First-principles data

Task: estimate the PBEsol result for Pb₃HfZr₂O₉ (lead hafnium zirconium oxide) (space group #156).
Answer: C13 86.33 GPa, C33 190.3 GPa, C44 48.39 GPa, Poisson's ratio (Voigt–Reuss–Hill average) 0.311, polycrystalline longitudinal sound velocity 4.962 km s⁻¹ and vt (polycrystal) 2.597 km s⁻¹

Q: What does rev-vdW-DF2 give for HSe (space group #92)?
A: The C13 is 9.29 GPa, the C33 is 18.66 GPa, the C44 is 12.19 GPa and the Poisson's ratio (Voigt–Reuss–Hill average) is 0.271.

Q: What does r2SCAN give for YSc₂AlN₄ (yttrium scandium aluminum nitride) (space group #166)?
A: The C13 is 93.29 GPa, the C33 is 450.9 GPa, the C44 is 136.8 GPa, the Poisson's ratio (Voigt–Reuss–Hill average) is 0.235, the polycrystalline longitudinal sound velocity is 8.988 km s⁻¹ and the vt (polycrystal) is 5.289 km s⁻¹.

Task: estimate the PBEsol result for Ga₅AlN₆ (gallium aluminum nitride) (space group #146).
Answer: C13 94.83 GPa, C33 382.4 GPa, C44 93.32 GPa, Poisson's ratio (Voigt–Reuss–Hill average) 0.261, calculated Vickers hardness (empirical relation) 16.41 GPa and polycrystalline longitudinal sound velocity 7.698 km s⁻¹

Q: What does PBE+D4 give for wurtzite boron phosphide (space group #186)?
A: The C13 is 21.04 GPa, the C33 is 478.3 GPa, the C44 is 140.3 GPa, the Poisson's ratio (Voigt–Reuss–Hill average) is 0.122, the calculated Vickers hardness (empirical relation) is 25.96 GPa and the polycrystalline longitudinal sound velocity is 11.44 km s⁻¹.
Experiment gives BP (F-43m) a Poisson's ratio of 0.19 and a Knoop hardness of 32 GPa.

Q: What does r2SCAN give for Mg₆Se₅Te (space group #156)?
A: The C13 is 32.55 GPa, the C33 is 73.11 GPa, the C44 is 14.77 GPa, the Poisson's ratio (Voigt–Reuss–Hill average) is 0.343, the polycrystalline longitudinal sound velocity is 4.519 km s⁻¹ and the vt (polycrystal) is 2.210 km s⁻¹.

Task: estimate the PBE+D3(BJ) result for Al₃As₂Sb (space group #119).
Answer: C13 49.92 GPa, C33 96.61 GPa, C44 45.91 GPa, Poisson's ratio (Voigt–Reuss–Hill average) 0.271, calculated Vickers hardness (empirical relation) 5.397 GPa and polycrystalline longitudinal sound velocity 5.370 km s⁻¹

Q: What does PBEsol give for Al₃P₂As (space group #119)?
A: The C13 is 62.20 GPa, the C33 is 120.4 GPa, the C44 is 56.62 GPa, the Poisson's ratio (Voigt–Reuss–Hill average) is 0.274, the calculated Vickers hardness (empirical relation) is 6.581 GPa and the polycrystalline longitudinal sound velocity is 7.024 km s⁻¹.

Task: estimate the PBE result for AuAlO₂ (gold aluminum oxide) (space group #166).
Answer: C13 87.86 GPa, C33 450.0 GPa, C44 35.08 GPa, Poisson's ratio (Voigt–Reuss–Hill average) 0.315, polycrystalline longitudinal sound velocity 5.369 km s⁻¹ and vt (polycrystal) 2.791 km s⁻¹

Task: estimate the PBE result for Al3SbPAs (space group P3m1).
Answer: C13 32.06 GPa, C33 130.3 GPa, C44 32.28 GPa, Poisson's ratio (Voigt–Reuss–Hill average) 0.256, calculated Vickers hardness (empirical relation) 5.578 GPa and polycrystalline longitudinal sound velocity 5.702 km s⁻¹

Task: estimate the PBEsol result for the Ti-Mo-Ru compound TiMoRu₂ (space group #123).
Answer: C13 212.4 GPa, C33 364.3 GPa, C44 118.5 GPa, Poisson's ratio (Voigt–Reuss–Hill average) 0.318, polycrystalline longitudinal sound velocity 6.415 km s⁻¹ and vt (polycrystal) 3.317 km s⁻¹

Q: What does PBE give for VNbC₂ (vanadium niobium carbide) (space group #123)?
A: The C13 is 120.9 GPa, the C33 is 644.0 GPa, the C44 is 175.6 GPa, the Poisson's ratio (Voigt–Reuss–Hill average) is 0.219, the polycrystalline longitudinal sound velocity is 9.148 km s⁻¹ and the vt (polycrystal) is 5.487 km s⁻¹.